[r2SCAN] Sr4IrAu in P4/mmm: states at Fermi level with spin-orbit coupling = 0.04 per eV per atom